With HISS, we obtain for monoclinic SnIrTe4 (space group C2/m) (ordered P2/m structure with 0% unlike-atom pairs) (remark: doubtful: it includes the strain energy of another functional's geometry) a relative energy E_rel (reference: C2/m ordering) of 47.81 meV per atom.